Computed values

| compound | case | method | remark | result |
|---|---|---|---|---|
| gas-phase dissociative electron attachment e⁻ + InCl2(SMe) → InCl2 + SMe⁻ | - | ωB97M-V//ωB97X-D3(BJ) | not checked against measurements | thermodynamic threshold (T = 0 K) 1.00 eV |
| bare RuAl(110) | I atom (bonded to Si, and to Ru of the surface; one of 2 alike) of intact adsorbed SiH2I2, coverage 1.00 per nm² | RPBE ΔSCF on r²SCAN+rVV10 geometries | not checked against measurements; at best metastable, as a reacted form is lower | I 3d5/2 core-electron binding energy shift (ΔCEBE) relative to I bound to Si in an isolated SiH₂I₂ molecule once the adsorbate-free substrate's work function is added -1.32 eV |
| diamond cubic Si | yttrium on a lattice site (Y_Si), charge state -1, off-center Y, free-carrier scattering neglected, defect concentration 1×10²⁰ cm⁻³ | r²SCAN + T-matrix and Boltzmann transport | this method missed its lab check on dopants that give free carriers; rough, as an atom is too loosely held to be harmonic | reduction in lattice thermal conductivity at 300 K 77 %; additional thermal resistivity at 300 K 20 m K/kW |
| CH₃ adsorbed on the Mo (111) facet | - | RPBE//rev-vdW-DF2 | the same calculation in rev-vdW-DF2 missed its lab check | adsorption energy (negative values indicate binding) -1.88 eV; formation energy referenced to gas-phase CH₄ and H₂ 0.49 eV |